Computed values

formula, space group, method, states at the Fermi level [per eV per atom]
Ca3PdAg8, R3m, r2SCAN, 0.42